{"formula": "Hf2Zr3Ir3N", "sg": "Cmcm", "xc": "r2SCAN meta-GGA", "magnetic moment [Bohr magnetons per atom]": 0.00}
{"formula": "hexagonal V2Be3B", "sg": "P63/mmc, No. 194", "xc": "r2SCAN meta-GGA", "average volume per atom [Å³/atom]": 8.9}
{"formula": "monoclinic RbBrClF", "sg": "P21/m, No. 11", "xc": "HSE06 hybrid DFT", "calculated band gap [eV]": 3.97}
{"formula": "Tc5ZnGa3Si6", "sg": "Cm", "xc": "r2SCAN meta-GGA", "electronic dielectric constant": 20.16, "lowest optical phonon frequency at Γ [cm⁻¹]": 130, "highest phonon frequency at Γ with the non-analytical term correction [cm⁻¹]": 470}